First-principles data

crystal & space group & functional & result \\
\hline
tetragonal Pt12ZnSb3 & #123 & r2SCAN meta-GGA & occupation n_5p per Sb atom 3.0; DOS-weighted average of E − EF over occupied Sb 5p states -6.22 eV \\
tetragonal Zr4CuZn & #123 & r2SCAN meta-GGA & shear modulus 43.6 GPa; Young's modulus E 115 GPa; Poisson coefficient 0.32; ρ 6.89 g/cm³; bulk modulus 108 GPa; universal anisotropy index A^U 0.99 \\
rhombohedral ScTiN2 & #166 & r2SCAN meta-GGA & fraction of daylight transmitted by a 10-nm-thick film 70 %; bandwidth of hyperbolic dispersion 0.00 eV; average interband ε₂ between 800 and 2500 nm 4.5 \\
orthorhombic DyMn2O5 & #55 & r²SCAN+U & atomic volume 11 A^3/atom \\
triclinic C24H16Cl2Cu2N2O2 & #2 & r²SCAN+rVV10 & mh* (11° from a) 4.7 m_e; effective mass of holes at 7° to the b-axis 9.6 m_e \\
trigonal Li2SrTiO4 & #152 & r2SCAN meta-GGA & conduction-band density-of-states effective mass 0.91 m_e; conduction-band effective DOS at room temperature 2.2e+19 per cm³; E_CB2 − E_CB1 0.29 eV; hole effective mass 10 m_e; hole DOS effective mass 18 m_e; effective DOS Nv (T = 300 K) 1.9e+21 per cm³ \\
tetragonal Ta4Mo3 & #139 & r2SCAN meta-GGA & average interband ε₂ between 800 and 2500 nm 29 \\
orthorhombic HoRhZn & #62 & r2SCAN meta-GGA & C44 52.3 GPa; C55 33.2 GPa; C66 31.7 GPa \\